We ran PET-OMat-S (machine-learned potential) on a neutral sulfur vacancy (V_S) in 2H-CrS2 (24-atom cell, Cr-rich growth conditions) (remark: doubtful: it includes the strain energy of another functional's geometry) and found that its formation energy E_f is 1.09 eV.
We ran PBEsol on a neutral Pd vacancy (next to 8 Pd and 4 Ti) in Ti2Pd5 (P-1) (28-atom cell, Pd-rich) and found that its formation energy E_f is 2.16 eV.
We ran r2SCAN+D3(BJ) on a neutral oxygen vacancy (V_O) (next to 2 Ta) in K3TiTa2O9 (P-3m1) (supercell size: 30 atoms, reference: pure elements) and found that its formation energy E_f is 0.40 eV.
When neutral phosphorus on the boron site (P_B) (site 3 of 3) in Ga2Al2B3P7 (Cm) (supercell size: 42 atoms, reference: pure elements) is calculated with PBEsol, the formation energy E_f is 0.87 eV.
We ran MACE-MPA-0 (machine-learned potential) on a neutral Ag vacancy in ScAgSnS4 (Imma) (28-atom cell, from the pure elements) and found that its formation energy E_f is 1.05 eV.
We ran LDA on a neutral Si vacancy (site 7 of 7) in GeSi7 (Pmn21) (32-atom cell, Si-rich) (remark: doubtful: it includes the strain energy of another functional's geometry) and found that its formation energy E_f is 2.82 eV.
We ran HSE06 on a neutral hydrogen interstitial (H_i) in Ag3PO4 (R3c) (supercell size: 32 atoms, reference: pure elements) (remark: doubtful: it includes the strain energy of another functional's geometry) and found that its formation energy E_f is 1.07 eV.
When a neutral Pt-on-Mn antisite in MnPt5 (C2/m) (36-atom cell, Mn-rich) is calculated with PBEsol, the formation energy E_f is 1.17 eV.
When a neutral iron vacancy (V_Fe) (next to 3 Co and 5 Fe) in Fe6Co (R-3m) (28-atom cell, Co-rich growth conditions) is calculated with HSE06 (remark: doubtful: it includes the strain energy of another functional's geometry), the formation energy E_f is 1.74 eV.
We ran PET-OMat-S (machine-learned potential) on neutral ruthenium on the iridium site (Ru_Ir) in RuIrCo (I4mm) (supercell size: 27 atoms, reference: pure elements) and found that its formation energy E_f is 0.22 eV.
When a neutral silicon vacancy (V_Si) (site 4 of 6) in Si8C7Ge (Pmm2) (supercell size: 32 atoms, reference: pure elements) is calculated with PBEsol, the formation energy E_f is 6.04 eV.
When a neutral copper interstitial (Cu_i) in Ga6AlPAs6 (R3m) (supercell size: 42 atoms, reference: pure elements) is calculated with r2SCAN+D3(BJ) (remark: doubtful: it includes the strain energy of another functional's geometry), the formation energy E_f is 2.19 eV.